Calculated properties

Compound; System; Theory; Remark; Activation energy relative to the separately adsorbed reactants [eV]
the reaction Si2H6* + F* → SiH3SiH2* + HF* on Mo(110) precovered with 10.7 F per nm²; 1.12 nm² cell; optB88-vdW//rev-vdW-DF2; "the same calculation in rev-vdW-DF2 missed its lab check on clean surfaces' barriers; the layer rearranges into a higher form than its reference, and a lower one may exist; an adsorbed state may be short-lived; it may split as it lands; the layer has a lower arrangement that the search missed; a lower minimum lies just before the saddle"; 1.08